Simulation summary

compound & space group & measured & method & result \\
\hline
WNa$_{3}$O$_{4}$Cl & P4/nmm & - & r2SCAN & formation energy per atom -2.28 eV atom⁻¹ \\
I-phase copper(I) tetrathiomolybdate & - & - & r2SCAN & electronic dielectric permittivity ε$_{el}$ (r2SCAN meta-GGA) 6.99 \\
Ba$_{2}$SiO$_{4}$ (barium orthosilicate) & Imm2 & - & HSE06 & total magnetic moment per atom 0.00 μ_B/atom \\
ZnMnTc2O6 & R3 & - & r2SCAN+U & ρ$_{calc}$ 6.31 g/cm³; decomposition energy ΔE$_{d}$ (compound minus competing phases) 27 meV atom⁻¹ \\
Mn$_{2}$MgN$_{2}$ & I4/mmm & - & r2SCAN & volume 11.2 Å³ per atom \\
AlCu$_{5}$ & P-62m & - & r2SCAN & bulk modulus 156 GPa \\
NaLaAu4O8 & I-4 & - & HSE06 & theoretical min. direct gap 3.25 eV \\
Ta$_{4}$EuC$_{4}$N & R3m & - & r2SCAN & formation energy per atom -0.75 eV atom⁻¹ \\
V2Pt & Cmcm & - & PBE & ρ$_{calc}$ 11.62 g/cm³; decomposition energy ΔE$_{d}$ (compound minus competing phases) 110 meV atom⁻¹; E$_{coh}$ per atom 5.80 eV atom⁻¹; N(E$_{F}$) 1.16 per eV per atom \\
Ag$_{3}$CsO$_{2}$ & P-3m1 & - & r2SCAN & total magnetic moment per atom 0.00 μ_B/atom \\
Cu$_{3}$Ir$_{5}$ & P-6m2 & - & r2SCAN & total magnetic moment per atom 0.00 μ_B/atom \\
MnTi2Cl6 & C2/m & - & r2SCAN+U+rVV10 & formation energy per atom -1.80 eV atom⁻¹ \\
V$_{2}$MgH$_{6}$ & I4/mmm & - & HSE06 & total magnetic moment per atom 0.00 μ_B/atom \\
Gd$_{2}$RbF$_{7}$ & C2/c & - & PBE & volume 16.9 Å³ per atom \\
SnCsSbSe$_{3}$ & R3m & - & r2SCAN+rVV10 & volume 34.6 Å³ per atom \\
CrTl$_{3}$BrCl$_{4}$ & I4/mcm & - & r2SCAN+U+rVV10 & formation energy per atom -1.09 eV atom⁻¹ \\
Eu$_{4}$CaN$_{3}$ & R3m & - & r2SCAN & ρ$_{calc}$ 6.35 g/cm³; decomposition energy ΔE$_{d}$ (compound minus competing phases) -10 meV atom⁻¹; E$_{coh}$ per atom 4.15 eV atom⁻¹; N(E$_{F}$) 0.90 per eV per atom \\
BaSiOTeSe & P2$_{1}$2$_{1}$2$_{1}$ & - & HSE06+D3 & theoretical energy gap 3.39 eV \\
VMnCsO$_{4}$ & R-3m & - & PBE+U & maximum on-site magnetic moment 3.98 Bohr magnetons; volume magnetization μ$_{0M}$ 0.00 T; energetic preference for ferromagnetism over the lowest-lying alternative ordering -16 meV per magnetic atom \\
HfSrF$_{6}$ & Fm-3m & - & HSE06 & formation energy per atom -4.05 eV atom⁻¹ \\
Fe$_{2}$Cu$_{2}$S$_{3}$ & Cmcm & - & r2SCAN+rVV10 & maximum on-site magnetic moment 2.88 Bohr magnetons; volume magnetization μ$_{0M}$ 0.00 T \\
AgBa2GaO5 & P4/mmm & - & r2SCAN & volume 14.4 Å³ per atom \\
Na$_{2}$Si$_{3}$O$_{7}$ (sodium trisilicate) & C2/c & - & r2SCAN & total magnetic moment per atom 0.00 μ_B/atom \\
Fe4Rh5Sb & C2/m & - & PBE & volume 14.2 Å³ per atom \\
BiLuTe$_{2}$S & Pnma & - & HSE06 & theoretical energy gap 1.73 eV \\
Ni-diopside (NiCaSi$_{2}$O$_{6}$) & - & - & HSE06 & HSE06 band gap 5.98 eV \\
BiScO$_{3}$ (bismuth scandate) & R3c & - & HSE06 & theoretical min. direct gap 4.28 eV \\
CoCuYBaO$_{5}$ & P4/nmm & - & r2SCAN & volume 12.5 Å³ per atom \\
Cs3FeSe2I2 & Immm & - & r2SCAN+rVV10 & maximum on-site magnetic moment 3.33 Bohr magnetons; volume magnetization μ$_{0M}$ 0.00 T \\
SnLa & Fm-3m & - & PBE & total magnetic moment per atom 0.00 μ_B/atom \\
Cs2TaCl6 & Fm-3m & formation enthalpy = -1711 kJ/mol, or -1.97 eV/atom (single crystal, 298 K) & PBE & formation energy per atom -1.72 eV atom⁻¹ \\
vanadium dioxide(M) & - & - & r2SCAN+U fit to orders, mean field & mean-field T$_{C}$ from exchange constants fitted to the energies of magnetic configurations 109 K \\